Task: estimate the HSEsol result for the (001) GaCuOS surface in P2$_1$/c (5.9 Å film).
Answer: ionization potential 6.74 eV

Q: What does LDA give for a (110) film of Cs2TlMnCl6 (about 8 Å thick (on the ordered crystal's own axes), with F for the outermost Cl)?
A: The ionization potential is 5.58 eV.

Q: What does r2SCAN+rVV10 give for the (100) CrRb$_2$Cl$_4$ surface in I4/mmm (7.4 Å film)?
A: The ionization potential is 3.73 eV.

Task: estimate the HSE06 result for the (10-11) CoMgO$_3$ surface in R-3 (8.1 Å film).
Answer: ionization potential 6.39 eV

Task: estimate the BEEF-vdW result for the (11-20) MgO surface in P6$_3$mc (8.1 Å film).
Answer: ionization potential 5.71 eV
Measurements on MgO (Fm-3m) find an ionisation energy of 9.1 eV (UPS).

Task: estimate the HSEsol result for a nickel dopant on a cobalt site in a sheet of CoAuF$_6$ (1 in 4).
Answer: ionization potential 10.31 eV

Task: estimate the HISS result for a sheet of CdI2-type SiS$_2$ (2 layers).
Answer: ionization potential 7.41 eV

Task: estimate the r2SCAN+D3(BJ) result for a sheet of InGaSTe in R3m (1 layer) (remark: doubtful).
Answer: ionization potential 6.29 eV